PrZn11 (I41/amd): calculated and measured properties

Density. Calculations give 7.65 g/cm³ with r²SCAN. In the lab it is 7.35 g/cm³ (BaCd11 type, X-ray density, X-ray powder diffraction).